Computed values

r²SCAN run on Co1 Si2 (Fm-3m), CaF2 prototype, uniform dilation under tensile load (remark: not checked against measurements) finished: theoretical isotropic tensile strength σth (first peak in true stress) = 29.0 GPa, nominal mean linear strain at the stress peak = 14 %, normalised ideal triaxial strength σ_max/(3B) = 0.049